With r2SCAN, we obtain for cubic TiIrCu₄ (F4̄3m, no. 216) ((001) biaxial strain, ε = +2.4%) a density of 10.70 g cm⁻³, an average distance from each atom to its closest neighbor of 2.489 Å, a shortest Cu–neighbor distance in the first coordination shell of 2.365 Å, a largest Cu–ligand distance in the first coordination shell of 2.422 Å and a strain along the (001) plane normal of -2.023 %.
Calculations on tetragonal Ru₃Mo₄ (I4/mmm, no. 139) with HSE06 (remark: doubtful: the cell is unstable against strain in DFT) yield a stiffness matrix element C44 of 107.4 GPa, a polycrystalline Poisson's ratio ν (Hill average) of 0.356, a longitudinal sound velocity vl (polycrystalline) of 6.019 km/s, a shear sound speed (polycrystalline) of 2.846 km/s and an elastic Debye temperature θD of 388.3 K.